Calculated properties

At the r2SCAN meta-GGA level, the (101) face of tetragonal CoNiSi4 (space group P4/mmm) (spin polarization neglected) shows a surface energy of 1.5 J/m2. At the r2SCAN+rVV10 level, CH4S6 (space group R3) shows a formation energy of -0.1 eV/atom.